First-principles data

1. orthorhombic MgZr₃PdPt₂Al₂(010) surface [No. 38], terminated by a half-occupied layer of MgZrPd over Al: r2SCAN meta-GGA tensile surface stress averaged over directions 1.5 N/m
2. CuInTe2 [I-42d], interstitial H: r2SCAN+rVV10 with HSE06 band edges transition level above valence band (+1/-1) 0.53 eV, transition level below conduction band (+1/-1) 0.49 eV
3. monoclinic ZnP₂S₆ [No. 15], Cl dopant on a S site (Cl_S), site 8f at 0.11 0.09 0.59, in the growth that favours it most: r2SCAN with HSE06 band edges formation energy with Fermi level in mid gap 1.04 eV
4. monoclinic Pd₅S₂(110) surface [No. 15], terminated by S over Pd: r2SCAN meta-GGA surface energy 0.79 J/m²